CuAsTe (Pnma) was studied in PBEsol, where its shear elastic modulus equals 21 GPa and its modulus of elasticity equals 57 GPa. Within r²SCAN, Sc2Ru3Si4 (C2/c) is found to have an elongation of the Wulff polyhedron of 1.03, a flatness of the Wulff polyhedron of 1.06, a relative area of the most exposed facet family in the Wulff construction of 12.5 %, an area-weighted mean surface energy from the Wulff construction of 2.03 J m⁻², a 5 nm particle formation energy of -0.700 eV/atom and a sphericity of the Wulff shape of 0.97. Within r²SCANh, La24Ga7VO48 (Cm) is found to have an atomic volume of 15.8 A^3/atom. Within the study of adsorption in BEEF-vdW (on RPBE's structures), the (0001) surface of La2Pt6Al (P-3m1) is found to have a σ_BEEF-vdW(ΔE_ads(H)) of 0.15 eV. Within r²SCAN+rVV10, HgSb2 (P-3m1) is found to have a magnetic moment of 0.00 μB per atom. Within r²SCAN, AlPtZr (P6̄2m) is found to have an atomic volume of 17.7 A^3/atom. Within r²SCAN, CaN₅Ti₄ (I4/m) is found to have a ρ of 4.90 g/cm^3, a formation energy with respect to competing phases of 111 meV per atom, a cohesive energy (E_coh) of 6.19 eV/atom and a Fermi-level density of states of 0.34 per eV per atom. Within r²SCAN, the (201̄) face of Bi₅PS₆ (C2/m) is found to have a γ_surf of 0.25 J m⁻².